the interface between Gd<sub>3</sub>Si<sub>5</sub> and Si(111), with segregated S was studied in DFT (r2SCAN), where its interfacial energy equals -0.03 J/m2. Within r²SCAN+rVV10 with HSE06 band edges, a film of BaTe(100) on hexagonal CdSe(10-10) is found to have a ΔE<sub>v</sub> (BaTe relative to CdSe) of 0.48 eV and a ΔE<sub>c</sub> (BaTe relative to CdSe) of 1.06 eV. the interface between Sr<sub>5</sub>Si<sub>3</sub> and Si(110), with segregated N was studied in DFT (r2SCAN), where its interfacial energy equals 0.00 J/m2. Within r²SCAN+rVV10 with HSE06 band edges, P-31m Ta2N(10-10) on R32 Ga7Te10(01-12) (remark: this method failed a lab check: a barrier's change between two metals on one substrate) is found to have a Schottky barrier Φ<sub>n</sub> of 0.86 eV and a Schottky barrier Φ<sub>p</sub> of 0.63 eV.